First-principles data

Sn<sub>3</sub>MgBa in I4mm
functional: r2SCAN
Im ε<sub>inter</sub> at ħω = 0.5 eV: 25
Im ε<sub>inter</sub> at ħω = 0.75 eV: 25
Im ε<sub>inter</sub> at ħω = 1 eV: 14
Im ε<sub>inter</sub> at ħω = 1.25 eV: 12
Im ε<sub>inter</sub> at ħω = 1.5 eV: 17
Im ε<sub>inter</sub> at ħω = 2 eV: 17